Calculations on triclinic Cu$_5$Ti$_2$I$_{13}$ in P1 with r2SCAN yield a calculated smallest direct gap of 0.51 eV.

With r2SCANh, we obtain for Pb2LuSbO6 in P21/c a calculated smallest direct gap of 3.91 eV, a calculated energy gap including spin-orbit interaction of 3.52 eV, a mass density of 9.60 g cm⁻³ and an energy relative to the most stable decomposition products of 30 meV atom⁻¹.

With r2SCAN+U, we obtain for rhombohedral UHfO$_4$ in R-3m a calculated E$_g$ of 1.24 eV.

Calculations on CrTiF5 in C2/c with r2SCAN+U yield a volume of 13.8 A^3/atom.

Calculations on orthorhombic CsMnZrAsS$_2$ in Cmcm with r2SCAN+rVV10 yield a volume of 25.8 A^3/atom.

Calculations on monoclinic SrBiO$_2$Cl in P2$_1$/m with r2SCAN+rVV10 yield a ΔH$_f$ of -2.28 eV atom⁻¹.

With r2SCAN, we obtain for trigonal RhPd in P-3m1 a net magnetic moment μ of 0.87 μB/atom.

Calculations on cubic TmIr$_3$B in Pm-3m with PBE yield a shear modulus G of 113.1 GPa and a modulus of elasticity of 291 GPa.

Calculations on tetragonal KBC$_2$N$_4$ in I-42d with r2SCAN yield a net magnetic moment μ of 0.00 μB/atom.

Calculations on orthorhombic CaNb$_2$O$_6$ in Pmc2$_1$ with r2SCAN yield a calculated E$_g$ of 3.21 eV.

With r2SCAN+U, we obtain for FeB2O3F2 in Cm a volume of 9.9 A^3/atom.

Calculations on cubic CeN in Fm-3m with r2SCAN (remark: the magnetic order is undecided) yield a net magnetic moment μ of 0.34 μB/atom.

With HSE06, we obtain for tetragonal Lu$_2$GeWO$_8$ in I-4 a net magnetic moment μ of 0.00 μB/atom.

Calculations on tetragonal BaBi$_2$Te$_4$ in I-42d with r2SCAN+rVV10 yield a mass density of 7.05 g cm⁻³, an energy relative to the most stable decomposition products of 105 meV atom⁻¹ and a cohesive energy (E$_{coh}$) of 3.17 eV atom⁻¹.

In the lab, GeI4 (Pa-3) shows a formation enthalpy of -33.9 kcal/mol (298.15 K). With rev-vdW-DF2, we obtain for cubic GeI$_4$ in I-43m a ΔH$_f$ of -0.18 eV atom⁻¹.

With HSE06, we obtain for NaAg4F5 in I4/m a calculated E$_g$ of 1.81 eV.